formula  symmetry  case  functional  remark  result
intermetallic IrCoCu4Al6  P2/m  -  SevenNet-l3i5 (machine-learned potential)  without LO-TO splitting  highest phonon wavenumber at q = 0 (without LO–TO splitting) 456 cm^-1
KLaSiS4  P2_1/m  under biaxial strain of +1.2% in the (001) plane  PET-OMat-S (machine-learned potential)  -  average volume per atom 27.2 Å³ per atom
strontium hafnium ruthenium oxide (Sr2HfRuO6)  I4/m  -  vdW-DF  -  enthalpy of formation -2.88 eV per atom
strontium bismuth tantalum oxide (Sr2BiTaO6)  Pmm2  -  r2SCAN  doubtful: it includes the strain energy of another functional's geometry  enthalpy of formation -2.64 eV per atom